First-principles data

2H-MoSe2 (space group P63/mmc) with Br replacing 1.56% of the Se atoms (5.0×10²⁰ cm⁻³), bulk layered material, ordered neutral dopants, lattice constants fixed at pristine r2SCAN+rVV10 values, SOC neglected | r²SCAN on r²SCAN+rVV10 geometries (remark: the same calculation in HSE06 missed its lab check) | calculated Eg(charged) − Eg(neutral) for the undoped host with as many extra electrons in jellium -0.002 eV
bismuth-doped germanium (Fd-3m) with a substitutional dopant concentration of 8.1×10²⁰ cm⁻³ (1.85 at.%), periodically repeated neutral dopants, lattice constants fixed at the undoped r2SCAN values, no SOC, L-point conduction band edge | r²SCAN (remark: the same calculation in HSE06 missed its lab check; the band edge that is followed isn't the host's outermost in this method) | calculated Eg(charged) − Eg(neutral) for the undoped host with as many extra electrons in jellium -0.008 eV
cubic SiC (3C, F-43m) doped with 7.6×10²⁰ cm⁻³ Sb (1.56% of the Si sites), neutral dopants on a regular lattice, r2SCAN cell of the dopant-free crystal, SOC off | LAK on r²SCAN geometries (remark: the same calculation in HSE06 missed its lab check) | calculated Eg(charged) − Eg(neutral) for the undoped host with as many extra electrons in jellium -0.025 eV | electron optical mass in the jellium-doped pure host at equal carrier density 0.350 m₀ | unscreened free-carrier plasma energy of the undoped crystal with as many electrons and a uniform neutralising background 1.72 eV
ZnO (P63mc) at a doping level of 2.6×10²¹ cm⁻³ (6.25% substitution of Zn by Si), neutral dopants on a regular lattice, r2SCAN cell of the dopant-free crystal, SOC off | LAK on r²SCAN geometries (remark: the same calculation in HSE06 missed its lab check) | calculated Eg(charged) − Eg(neutral) for the undoped host with as many extra electrons in jellium -0.065 eV | absorption-edge blueshift for the pristine host with as many added electrons and a uniform compensating background 2.681 eV | electron optical mass in the jellium-doped pure host at equal carrier density 0.695 m₀ | unscreened free-carrier plasma energy of the undoped crystal with as many electrons and a uniform neutralising background 3.24 eV